Calculated properties

Task: estimate the r²SCAN result for Hf2TiZr4 (C2/m, No. 12).
Answer: Hf 5d electron count per atom (filled states) 3.0, mean energy of the filled hafnium 5d states measured from the Fermi level -1.48 eV, Zr 4d electron count per atom (filled states) 3.2, mean energy of the filled zirconium 4d states measured from the Fermi level -1.41 eV, Ti 3d electron count per atom (filled states) 2.8 and mean energy of the filled titanium 3d states measured from the Fermi level -1.11 eV

Q: What does r²SCAN give for AuSiSr2 (P21/m, No. 11)?
A: The Au 5d electron count per atom (filled states) is 9.7, the mean energy of the filled gold 5d states measured from the Fermi level is -4.97 eV, the Si 3p electron count per atom (filled states) is 4.0 and the mean energy of the filled silicon 3p states measured from the Fermi level is -1.89 eV.

Task: estimate the r²SCAN result for Pd2GaAl2 (P-3m1).
Answer: Al 3p electron count per atom (filled states) 2.1 and mean energy of the filled aluminum 3p states measured from the Fermi level -3.66 eV

Q: What does r2SCAN+rVV10 give for Au3Bi4Ce3 (I-43d, No. 220)?
A: The Bi 6s electron count per atom (filled states) is 1.7, the mean energy of the filled bismuth 6s states measured from the valence band edge is -10.89 eV, the Bi 6p electron count per atom (filled states) is 3.6 and the mean energy of the filled bismuth 6p states measured from the valence band edge is -2.42 eV.

Task: estimate the r²SCAN result for Ba2Ga3Ge4Pd (P-4m2, No. 115).
Answer: Ga 4p electron count per atom (filled states) 2.2, mean energy of the filled gallium 4p states measured from the Fermi level -4.22 eV, Ge 4s electron count per atom (filled states) 1.4, mean energy of the filled germanium 4s states measured from the Fermi level -8.48 eV, Ge 4p electron count per atom (filled states) 2.9 and mean energy of the filled germanium 4p states measured from the Fermi level -3.17 eV

Q: What does r²SCAN give for AsBa2Pt4Sn3 (P-4m2, No. 115)?
A: The Sn 5p electron count per atom (filled states) is 2.9, the mean energy of the filled tin 5p states measured from the Fermi level is -3.23 eV, the As 4s electron count per atom (filled states) is 1.8, the mean energy of the filled arsenic 4s states measured from the Fermi level is -11.16 eV, the As 4p electron count per atom (filled states) is 3.7 and the mean energy of the filled arsenic 4p states measured from the Fermi level is -3.59 eV.

Task: estimate the r²SCAN result for bismuth titanium niobate (I4mm, No. 107).
Answer: Nb 4d electron count per atom (filled states) 2.5, mean energy of the filled niobium 4d states measured from the valence band edge -4.09 eV, O 2p electron count per atom (filled states) 4.9 and mean energy of the filled oxygen 2p states measured from the valence band edge -2.71 eV

Task: estimate the r²SCAN result for Ir4Sb3SnSr2 (P-4m2, No. 115).
Answer: Sb 5s electron count per atom (filled states) 1.6, mean energy of the filled antimony 5s states measured from the Fermi level -10.48 eV, Sb 5p electron count per atom (filled states) 3.5 and mean energy of the filled antimony 5p states measured from the Fermi level -4.29 eV

Task: estimate the r2SCAN+U result for CoMg14O16Zn (P4/mmm, No. 123).
Answer: Zn 3d electron count per atom (filled states) 9.9, mean energy of the filled zinc 3d states measured from the valence band edge -4.79 eV, Co 3d electron count per atom (filled states) 7.2, mean energy of the filled cobalt 3d states measured from the valence band edge -2.38 eV, O 2p electron count per atom (filled states) 5.5 and mean energy of the filled oxygen 2p states measured from the valence band edge -2.73 eV

Task: estimate the r2SCAN+rVV10 result for TlCuAmSe3 (Cmcm).
Answer: Tl 6s electron count per atom (filled states) 1.9, mean energy of the filled thallium 6s states measured from the Fermi level -4.47 eV, Tl 6p electron count per atom (filled states) 0.9, Cu 3d electron count per atom (filled states) 9.6, mean energy of the filled copper 3d states measured from the Fermi level -2.38 eV and Am 6d electron count per atom (filled states) 2.3

Task: estimate the r²SCAN result for AsIr2LaSn (P4/nmm, No. 129).
Answer: La 5d electron count per atom (filled states) 2.1, mean energy of the filled lanthanum 5d states measured from the Fermi level -2.77 eV, La 4f electron count per atom (filled states) 0.2, mean energy of the filled lanthanum 4f states measured from the Fermi level -1.87 eV, Ir 5d electron count per atom (filled states) 8.1 and mean energy of the filled iridium 5d states measured from the Fermi level -2.82 eV

Task: estimate the r2SCAN+U result for FeH5NO10P3 (C2/c, No. 15).
Answer: N 2p electron count per atom (filled states) 4.2, mean energy of the filled nitrogen 2p states measured from the valence band edge -7.01 eV, H 1s electron count per atom (filled states) 0.4, mean energy of the filled hydrogen 1s states measured from the valence band edge -7.11 eV, Fe 3d electron count per atom (filled states) 5.6 and mean energy of the filled iron 3d states measured from the valence band edge -5.67 eV

Task: estimate the r²SCAN result for AgCo2Y2 (P4/mbm, No. 127).
Answer: Y 4d electron count per atom (filled states) 2.2, mean energy of the filled yttrium 4d states measured from the Fermi level -2.01 eV, Co 3d electron count per atom (filled states) 7.9, mean energy of the filled cobalt 3d states measured from the Fermi level -2.00 eV, Ag 4d electron count per atom (filled states) 9.8 and mean energy of the filled silver 4d states measured from the Fermi level -4.99 eV

Q: What does r2SCAN+rVV10 give for C19H16N4O (Cc, No. 9)?
A: The C 2p electron count per atom (filled states) is 2.7, the mean energy of the filled carbon 2p states measured from the valence band edge is -5.11 eV, the H 1s electron count per atom (filled states) is 0.6, the mean energy of the filled hydrogen 1s states measured from the valence band edge is -6.53 eV, the O 2p electron count per atom (filled states) is 4.7 and the mean energy of the filled oxygen 2p states measured from the valence band edge is -4.13 eV.

Q: What does r²SCAN give for F7HfIn3 (Cm, No. 8)?
A: The F 2p electron count per atom (filled states) is 5.5 and the mean energy of the filled fluorine 2p states measured from the valence band edge is -4.83 eV.

Task: estimate the r2SCAN+rVV10 result for RbAg2TaTe4 (Ama2).
Answer: Rb 4p electron count per atom (filled states) 6.0, mean energy of the filled rubidium 4p states measured from the valence band edge -11.63 eV, Ag 4d electron count per atom (filled states) 9.8, mean energy of the filled silver 4d states measured from the valence band edge -4.39 eV, Ta 5d electron count per atom (filled states) 4.0 and mean energy of the filled tantalum 5d states measured from the valence band edge -2.52 eV

Q: What does r2SCAN+rVV10 give for Na2Pb3Te6U (C2/m, No. 12)?
A: The Pb 6s electron count per atom (filled states) is 2.0, the mean energy of the filled lead 6s states measured from the valence band edge is -7.58 eV, the Pb 6p electron count per atom (filled states) is 1.7, the U 6d electron count per atom (filled states) is 2.4, the U 5f electron count per atom (filled states) is 2.9 and the mean energy of the filled uranium 5f states measured from the valence band edge is -0.73 eV.

Task: estimate the r²SCAN result for Mg4Ag3Sn (R-3m).
Answer: Ag 4d electron count per atom (filled states) 9.9, mean energy of the filled silver 4d states measured from the Fermi level -5.46 eV, Sn 5s electron count per atom (filled states) 1.8, mean energy of the filled tin 5s states measured from the Fermi level -7.69 eV, Sn 5p electron count per atom (filled states) 4.1 and mean energy of the filled tin 5p states measured from the Fermi level -3.01 eV

Q: What does r2SCAN+rVV10 give for Ag3Br6I2Os (C2/m, No. 12)?
A: The Br 4p electron count per atom (filled states) is 5.3 and the mean energy of the filled bromine 4p states measured from the Fermi level is -3.13 eV.

Q: What does r²SCAN give for As2BaO6 (C2/c, No. 15)?
A: The Ba 5p electron count per atom (filled states) is 5.9, the mean energy of the filled barium 5p states measured from the valence band edge is -9.92 eV, the As 4s electron count per atom (filled states) is 0.6, the mean energy of the filled arsenic 4s states measured from the valence band edge is -8.92 eV, the As 4p electron count per atom (filled states) is 1.2 and the mean energy of the filled arsenic 4p states measured from the valence band edge is -4.89 eV.

Q: What does r2SCAN+rVV10 give for Ba8P4OF2 (I4/mmm)?
A: The Ba 5p electron count per atom (filled states) is 5.9, the mean energy of the filled barium 5p states measured from the valence band edge is -13.30 eV, the P 3p electron count per atom (filled states) is 4.9, the mean energy of the filled phosphorus 3p states measured from the valence band edge is -0.81 eV, the O 2p electron count per atom (filled states) is 5.3 and the mean energy of the filled oxygen 2p states measured from the valence band edge is -2.78 eV.

Task: estimate the r²SCAN result for Co2Ti5ZnZr2 (P4/mbm, No. 127).
Answer: Zr 4d electron count per atom (filled states) 3.2, mean energy of the filled zirconium 4d states measured from the Fermi level -1.48 eV, Ti 3d electron count per atom (filled states) 2.9, mean energy of the filled titanium 3d states measured from the Fermi level -1.54 eV, Co 3d electron count per atom (filled states) 7.9 and mean energy of the filled cobalt 3d states measured from the Fermi level -2.28 eV

Q: What does r2SCAN+rVV10 give for GeHgS (P3m1, No. 156)?
A: The Hg 5d electron count per atom (filled states) is 10, the mean energy of the filled mercury 5d states measured from the valence band edge is -5.64 eV, the Ge 4s electron count per atom (filled states) is 1.8, the mean energy of the filled germanium 4s states measured from the valence band edge is -6.84 eV, the Ge 4p electron count per atom (filled states) is 2.1 and the S 3p electron count per atom (filled states) is 4.4.

Q: What does r²SCAN give for Al6LaPt3 (P21/m, No. 11)?
A: The Al 3p electron count per atom (filled states) is 2.1 and the mean energy of the filled aluminum 3p states measured from the Fermi level is -3.62 eV.